Calculated properties

crystal  symmetry  functional  density of states N(E) averaged over approximately EF ± 0.2 eV [states/eV per atom]  mean Fermi velocity ⟨vF⟩ [10⁵ m/s]  polycrystalline shear modulus in the Voigt-Reuss-Hill approximation [GPa]  polycrystalline Young's modulus (Hill) [GPa]  isotropic Poisson ratio (VRH)  polycrystalline longitudinal elastic wave velocity vl [km s⁻¹]
TiNbN2  Pmm2  r2SCAN meta-GGA  0.592  2.851  180.6  449.9  0.246  8.883